- Na-substituted wurtzite Zn0.67Mg0.33O, 8.33% on cation sites, with 4.17% of O sites vacant to compensate, stress-free, one quasi-random Zn28Mg16Na4O46 cell, single domain: DFT (LDA) (remark: not checked against measurements) stress-form piezoelectric constant (e33) 1.52 C/m², stress-form piezoelectric constant (e31) -0.46 C/m², stress-form piezoelectric constant (e15) -0.51 C/m², e31,f -1.32 C/m²
- polar orthorhombic (Pca21) Hf0.5Zr0.5O2 with Se on 1.56% of the anion sites, stress-free, one quasi-random Hf16Zr16O63Se cell, single domain, axis 1 the long one and 3 along the polarization as counted from fluorite: DFT (r2SCAN) (remark: not checked against measurements) stress-form piezoelectric constant (e33) -1.31 C/m², stress-form piezoelectric constant (e31) -1.79 C/m², stress-form piezoelectric constant (e32) -1.49 C/m², stress-form piezoelectric constant (e15) -0.20 C/m², stress-form piezoelectric constant (e24) 0.66 C/m²
- wz-GaN:Zn,Ge with 25% Zn and 25% Ge as percentages of all cation sites, stress-free, one quasi-random Ga24Zn12Ge12N48 cell, single domain: r2SCAN+rVV10 (remark: not checked against measurements) stress-form piezoelectric constant (e33) 0.70 C/m², stress-form piezoelectric constant (e31) -0.39 C/m², stress-form piezoelectric constant (e15) -0.29 C/m², e31,f -0.57 C/m²
- polar orthorhombic (Pca21) ZrO2 with Al on 3.12% of the cation sites and V on 3.12% of the cation sites, stress-free, one quasi-random Zr30AlVO64 cell, single domain, axis 1 the long one and 3 along the polarization as counted from fluorite: DFT (PBEsol) (remark: not checked against measurements) stress-form piezoelectric constant (e33) -1.72 C/m², stress-form piezoelectric constant (e31) -2.36 C/m², stress-form piezoelectric constant (e32) -2.03 C/m², stress-form piezoelectric constant (e15) -0.46 C/m², stress-form piezoelectric constant (e24) 1.01 C/m²
- cation–anion codoped Pca2₁ Hf0.5Zr0.5O2 (Gd on 12.5% of cation sites, F on 6.25% of anion sites), stress-free, one quasi-random Hf14Zr14Gd4O60F4 cell, single domain, axis 1 the long one and 3 along the polarization as counted from fluorite: r2SCAN+rVV10 (remark: not checked against measurements) stress-form piezoelectric constant (e33) -1.43 C/m², stress-form piezoelectric constant (e31) -1.28 C/m², stress-form piezoelectric constant (e32) -1.41 C/m², stress-form piezoelectric constant (e15) -0.17 C/m², stress-form piezoelectric constant (e24) 0.65 C/m²
- wz-ZnO:Na,In with 16.7% Na and 16.7% In as percentages of all cation sites, stress-free, one quasi-random Zn32Na8In8O48 cell, single domain: DFT (r2SCAN) (remark: not checked against measurements; the gap is narrow, which makes responses unsure) stress-form piezoelectric constant (e33) 1.54 C/m², stress-form piezoelectric constant (e31) -0.61 C/m², stress-form piezoelectric constant (e15) -0.49 C/m², e31,f -1.61 C/m²
- polar orthorhombic (Pca21) ZrO2 with Sn on 6.25% of the cation sites, (111) film at 0% biaxial strain, one quasi-random Zr30Sn2O64 cell, single domain, axis 1 the long one and 3 along the polarization as counted from fluorite: DFT (PBEsol) (remark: not checked against measurements) stress-form piezoelectric constant (e33) -1.92 C/m², stress-form piezoelectric constant (e31) -2.20 C/m², stress-form piezoelectric constant (e32) -2.02 C/m², stress-form piezoelectric constant (e15) -0.35 C/m², stress-form piezoelectric constant (e24) 0.66 C/m²
- wurtzite AlN with Ca on 25% of the cation sites and Sn on 25% of the cation sites, stress-free, one quasi-random Al24Ca12Sn12N48 cell, single domain: DFT (r2SCAN) (remark: not checked against measurements) stress-form piezoelectric constant (e33) 1.54 C/m², stress-form piezoelectric constant (e31) -0.60 C/m², stress-form piezoelectric constant (e15) -0.36 C/m², e31,f -1.29 C/m²